DFT results

tetragonal Sr$_{2}$Rh$_{4}$GaAs$_{3}$ (P-4m2, #115) by DFT-r2SCAN => hyperbolic window width 0.00 eV, ⟨ε$_{2}$^inter⟩ (800–2500 nm) 38
monoclinic Sc$_{2}$TiTaN$_{4}$ (P2/m, #10) by DFT-r2SCAN => hyperbolic window width 0.04 eV, ⟨ε$_{2}$^inter⟩ (800–2500 nm) 16
Ba2NiIrIn4 (Amm2) by DFT-r2SCAN => hyperbolic window width 0.00 eV, ⟨ε$_{2}$^inter⟩ (800–2500 nm) 35
tetragonal CaLaPd$_{5}$Si$_{2}$ (P4/mmm, #123) by DFT-r2SCAN => hyperbolic window width 0.00 eV, ⟨ε$_{2}$^inter⟩ (800–2500 nm) 30
monoclinic Ca$_{3}$Zn$_{4}$Si$_{2}$ (C2/m, #12) by DFT-r2SCAN => hyperbolic window width 0.02 eV, ⟨ε$_{2}$^inter⟩ (800–2500 nm) 18
tetragonal Ba$_{2}$Ni$_{4}$Ga$_{3}$Ge (P-4m2, #115) by DFT-r2SCAN => hyperbolic window width 0.00 eV, ⟨ε$_{2}$^inter⟩ (800–2500 nm) 31
tetragonal Ca$_{2}$MgNi$_{4}$Sb$_{3}$ (P-4m2, #115) by DFT-r2SCAN => hyperbolic window width 0.00 eV, ⟨ε$_{2}$^inter⟩ (800–2500 nm) 24
tetragonal Zr$_{4}$CuAl (I422, #97) by DFT-r2SCAN => hyperbolic window width 0.00 eV, ⟨ε$_{2}$^inter⟩ (800–2500 nm) 57
monoclinic LaYAu$_{4}$ (C2/m, #12) by DFT-r2SCAN => hyperbolic window width 0.00 eV, ⟨ε$_{2}$^inter⟩ (800–2500 nm) 22
hexagonal Nb$_{2}$CSe (P6$_{3}$/mmc, #194) by DFT-r2SCAN => hyperbolic window width 0.00 eV, ⟨ε$_{2}$^inter⟩ (800–2500 nm) 34
tetragonal LaYMg (I4mm, #107) by DFT-r2SCAN => hyperbolic window width 0.00 eV, ⟨ε$_{2}$^inter⟩ (800–2500 nm) 42
hexagonal Hf$_{6}$ZnIn$_{2}$ (P-62m, #189) by DFT-r2SCAN => hyperbolic window width 0.00 eV, ⟨ε$_{2}$^inter⟩ (800–2500 nm) 23
BaLa2Mg3 (P4/mmm) by DFT-r2SCAN => hyperbolic window width 0.00 eV, ⟨ε$_{2}$^inter⟩ (800–2500 nm) 33
La2YPdPt2Sn3 (Amm2) by DFT-r2SCAN => hyperbolic window width 0.00 eV, ⟨ε$_{2}$^inter⟩ (800–2500 nm) 29
tetragonal Ta$_{4}$Nb$_{3}$Ru (P4/mmm, #123) by DFT-r2SCAN => hyperbolic window width 0.00 eV, ⟨ε$_{2}$^inter⟩ (800–2500 nm) 42
orthorhombic Sc$_{2}$HfS$_{4}$ (Cmmm, #65) by DFT-r2SCAN => hyperbolic window width 0.00 eV, ⟨ε$_{2}$^inter⟩ (800–2500 nm) 4.5
Mg6PdPt2 (P-3m1) by DFT-r2SCAN => hyperbolic window width 0.00 eV, ⟨ε$_{2}$^inter⟩ (800–2500 nm) 31
trigonal Ba$_{2}$Zn$_{6}$In (P-3m1, #164) by DFT-r2SCAN => hyperbolic window width 0.00 eV, ⟨ε$_{2}$^inter⟩ (800–2500 nm) 49
orthorhombic V$_{2}$CuZn (Pmma, #51) by DFT-r2SCAN => hyperbolic window width 0.00 eV, ⟨ε$_{2}$^inter⟩ (800–2500 nm) 45
tetragonal VCo$_{6}$Si (P4/mmm, #123) by DFT-r2SCAN => hyperbolic window width 0.00 eV, ⟨ε$_{2}$^inter⟩ (800–2500 nm) 47
hexagonal Mg$_{3}$Rh$_{2}$AuIn$_{3}$ (P-62m, #189) by DFT-r2SCAN => hyperbolic window width 0.00 eV, ⟨ε$_{2}$^inter⟩ (800–2500 nm) 35
orthorhombic La$_{2}$Mg$_{4}$CuAg (Amm2, #38) by DFT-r2SCAN => hyperbolic window width 0.00 eV, ⟨ε$_{2}$^inter⟩ (800–2500 nm) 40
tetragonal Mg$_{5}$Pt$_{4}$Zn$_{4}$ (I4/m, #87) by DFT-r2SCAN => hyperbolic window width 0.00 eV, ⟨ε$_{2}$^inter⟩ (800–2500 nm) 57
Zr6RhAs2 (P-62m) by DFT-r2SCAN => hyperbolic window width 0.00 eV, ⟨ε$_{2}$^inter⟩ (800–2500 nm) 37